DFT results

With r2SCAN+rVV10, we obtain for double perovskite Cs<sub>2</sub>AgAsCl<sub>6</sub> a formation energy of -1.50 eV/atom.